Computed values

PBEsol on HSE06 geometries gives Al substituting for Ga next to Mg substituting for Ga in GaN (charge 0, spin 1/2, about C1 symmetry, nucleus: Ga with 4 N at 1.91 to 1.96 Å, 1.91 Å from the atom with the most spin, the lower in isotropic coupling's size of 2 such) (remark: may not be the lowest state of this charge; not fully relaxed; the cell is far too small for this state; not a gapped ground state in this method) a nuclear quadrupole coupling constant (NQCC) of gallium-69 of -11.7 MHz and a Voronoi spin population of the atom of 0.000 electrons.

r²SCAN on HSE06 geometries gives Re on Ga's site in beta-Ga2O3 in C2/m (charge +1, spin 3/2, on the Ga site with 6 O at a mean 2.00 Å, about Cs symmetry, nucleus: Ga with 4 O at 1.82 to 1.89 Å, 3.37 Å from the atom with the most spin) a nuclear quadrupole coupling constant (NQCC) of gallium-69 of 19.5 MHz and a Voronoi spin population of the atom of 0.006 electrons.